Calculated properties

Task: estimate the LAK on r²SCAN geometries result for an O atom (bonded to 3 Ga; 3.66 Å from the defect) at an O vacancy holding two H (charge +2; as one H on metal and a hydroxyl; the missing O was bonded to 2 In and 1 Ga; nearest metals Ga at 1.8 Å, In at 2.1 Å, In at 3.0 Å, Ga at 3.7 Å and Ga at 3.7 Å) in non-crystalline InGaZnO4 (remark: such values missed their lab check; a learned potential made the glass).
Answer: quadrupole coupling C_Q of ¹⁷O 4.56 MHz